Zr$_{2}$PtSi$_{2}$Ge (Pmn2$_{1}$), (100) surface, 6.0 Å film
functional: HSE06
remark: doubtful: it includes the strain energy of another functional's geometry
γ$_{surf}$: 1.65 J/m^2

4H-zinc sulfide, Sb atom occupying a Zn lattice site (site 2 of 2), 6.25% Sb
functional: PBEsol
total magnetization of the cell: 0.940 μB
largest on-site spin moment: 0.224 μB

Pt$_{2}$In$_{3}$ (P$\bar{3}$m1), (0001) surface, 11.1 Å film
functional: v2-sregTM
remark: doubtful
work function Φ: 4.16 eV

IrNi$_{3}$ (P4/mmm), (110) surface, 5.5 Å film
functional: PBEsol
density of electronic states g(E) within roughly 0.2 eV on either side of the Fermi level: 1.764 states/eV per atom
near-E$_{F}$ spin polarization: -21.94 %
largest on-site spin moment: 0.601 μB

Ti$_{8}$MnCu$_{3}$ (P4/mmm)
functional: PBEsol
density of electronic states g(E) within roughly 0.4 eV on either side of the Fermi level: 0.992 states/eV per atom

HfTiNbSn (P4mm), (110) surface, 7.4 Å film
functional: r2SCAN+SOC
remark: doubtful: it includes the strain energy of another functional's geometry
γ$_{surf}$: 1.61 J/m^2

LiNbO$_{2}$ (lithium niobite) (R3m), (11$\bar{2}$0) surface, 8.7 Å film
functional: r2SCAN+D3(BJ)
calculated lowest direct band-gap energy E$_{dir}$: 0.530 eV

Rb$_{2}$NaIrBr$_{6}$ (P$\bar{3}$m1), (10$\bar{1}$0) surface, 19.1 Å film
functional: HLE17
ionization energy: 6.50 eV

LiLuS$_{2}$ (R$\bar{3}$m), As atom occupying a S lattice site, 1 in 14
functional: r2SCAN
a-axis length: 3.849 angstrom
unit cell dimension c: 18.32 angstrom
average nearest-neighbor distance at the 6-coordinate dopant site: 2.779 angstrom
per-atom volume change ΔV/V$_{0}$: 1.008 %

ZrNb$_{3}$C$_{3}$ (R3m), (11$\bar{2}$0) surface, 4.7 Å film
functional: PBEsol
γ$_{surf}$: 3.09 J/m^2

InFe$_{3}$Ir$_{4}$O$_{14}$ (R$\bar{3}$m)
functional: PET-OMat-S (machine-learned potential)
remark: not the ground state
B$_{0}$: 60 GPa

In$_{2}$AlGaSSe$_{3}$ (Pm)
functional: HSE06+D3(BJ)
ΔH$_{f}$: -0.70 eV per atom

LiTl$_{2}$TiCl$_{6}$ (R$\bar{3}$), neutral Tl monovacancy, 40-atom cell
functional: r2SCAN
mean radial displacement of the defect's first coordination shell (positive outward): 0.052 angstrom
greatest distance moved by any host atom: 0.090 angstrom

Rb$_{2}$RhF$_{6}$ (P$\bar{3}$m1)
functional: HSE06
calculated band gap: 2.23 eV

Cs$_{3}$Bi$_{3}$S$_{3}$TeSe$_{2}$ (Cm)
functional: MACE-MPA-0 (machine-learned potential)
volume: 34.5 Å3/atom

Mo4S2Se5Te (P3m1), neutral S-on-Se antisite (site 2 of 5), 36-atom cell, from the pure elements
functional: PBEsol
remark: doubtful: it includes the strain energy of another functional's geometry
defect formation energy: -0.36 eV

LiLa$_{2}$FeO$_{6}$ (R$\bar{3}$), Cu atom occupying a Fe lattice site, 1 in 4
functional: PBEsol+DMFT
remark: not the ground state
long-time d-shell moment in the paramagnet (maximum over sites): 2.838 μB
largest instantaneous d-electron local moment: 3.105 μB

RuCo$_{3}$CuAl$_{3}$ (P4mm), neutral Al monovacancy (next to 9 Al, 1 Co and 4 Ru), 32-atom cell
functional: r2SCAN
mean radial displacement of the defect's first coordination shell (positive outward): -0.047 angstrom
greatest distance moved by any host atom: 0.250 angstrom

majindeite (Mg$_{2}$Mo$_{3}$O$_{8}$)
functional: r2SCAN+D3(BJ)
remark: doubtful: this method may have relaxed the cell to another structure than the given one
ΔH$_{f}$: -2.39 eV per atom

Y2Ni2Si (C2/m)
functional: LDA
density of electronic states g(E) within roughly 0.4 eV on either side of the Fermi level: 0.717 states/eV per atom

W$_{2}$IrRh, thin (110)-oriented layer, about 8 Å thick, with Co for the outermost Rh
functional: HSE06
calculated band gap: 0.00 eV

Co$_{2}$Pt (Pnma), (100) surface, 5.1 Å film
functional: HSE06
calculated band gap: 0.00 eV

In$_{2}$MnHf$_{2}$S$_{6}$ (C2/m)
functional: r2SCAN
a-axis length: 6.362 angstrom
lattice parameter b: 11.05 angstrom
unit cell dimension c: 7.775 angstrom
mass density: 5.255 g/cc
avg. NN distance r$_{NN}$: 2.650 angstrom
lattice parameter β (conventional cell): 105.3 degrees

TaMn2S6 (C2/m), neutral Mn vacancy, 27-atom cell, from the pure elements
functional: HSE06
remark: doubtful: it includes the strain energy of another functional's geometry
defect formation energy: 3.30 eV

KIrS$_{2}$ (P$\bar{3}$m1), (11$\bar{2}$0) surface, 14.7 Å film
functional: PBEsol
γ$_{surf}$: 0.94 J/m^2

HfMnO$_{4}$ (P2/c), neutral O monovacancy (next to 1 Hf and 2 Mn), 24-atom cell
functional: HSE06
remark: not the ground state
calculated widest band gap in the vicinity of the Fermi level: 2.042 eV
calculated highest occupied to lowest unoccupied eigenvalue gap: 2.042 eV
total magnetization of the cell: 14 μB
largest on-site spin moment: 3.670 μB

In2Ga4As3Sb3 (P31m), Cd substituting for In, 1 in 6
functional: PBEsol
substitutional energy: 0.42 eV

YCuSi (P6$_{3}$/mmc), La atom occupying an Y lattice site, 1 in 8
functional: r2SCAN+SOC
substitutional energy: 0.39 eV

CsHO (Pnma), (100) surface, 6.6 Å film
functional: PBEsol
electron affinity: 0.83 eV

RbBr$_{2}$Cl (P$\bar{1}$), I atom occupying a Cl lattice site, 1 in 6
functional: HSE06
substitutional energy: 0.44 eV

MgSiO3 post-perovskite (Cmcm), Mn substituting for Si, 1 in 6
functional: DD-RSH-CAM
calculated widest band gap in the vicinity of the Fermi level: 5.532 eV
calculated highest occupied to lowest unoccupied eigenvalue gap: 5.532 eV
total magnetization of the cell: 3 μB
largest on-site spin moment: 3.235 μB
experimental value: undoped MgSiO3 (enstatite, Pbca): band gap 8.8 eV (300 K, normal-incidence specular reflectance)

USbTe (P4/nmm), neutral Sb vacancy, 24-atom cell
functional: LDA
remark: doubtful
total magnetization of the cell: 20.05 μB